DFT results

According to vdW-DF3-opt2, HfTi2 (space group P6/mmm) has a volume of 18.4 Å³/atom.
At the r²SCAN+SOC level, Zn2Hg4Se5Te (space group P3m1) ((10-10)-plane biaxial strain: +3%) shows a volume of 28.7 Å³/atom.
According to PET-OMat-S (machine-learned potential), zinc monoxide (space group P63mc) has a volume of 12.4 Å³/atom.
According to PET-OMAD-S+D3(BJ) (machine-learned potential), Zn2Cd3SSe4 (space group Imm2) ((001)-plane biaxial strain: +0.75%) has a volume of 24.3 Å³/atom.
At the r²SCAN level, PbGe4S2Se3 (space group R3m) shows a volume of 23.7 Å³/atom.
According to PET-OMAD-S (machine-learned potential), La3GeSe2 (space group C2/m) has a volume of 28.4 Å³/atom.
According to MS-PBEl, CsRbCd2P2 (space group P4mm) has a volume of 30.4 Å³/atom.
At the PBEsol level, BaRh2GeAs (space group I4mm) (+1.5% biaxial strain in the (001) plane) shows a volume of 21.0 Å³/atom.
According to r²SCAN, SrMg2SbBi (space group P3m1) has a volume of 31.2 Å³/atom.
At the MACE-MPA-0+D3(BJ) (machine-learned potential) level, Rb2CuAgZn2Se4 (space group C2/m) (under uniaxial strain of -2.4% in the [100] direction) shows a volume of 26.1 Å³/atom.
According to PET-MAD-S 1.6 (machine-learned potential), La2Zr3Zn2 (space group R3m) has a volume of 24.5 Å³/atom.
At the HSE06 level, MgMoRh2 (space group Cmmm) shows a volume of 14.5 Å³/atom.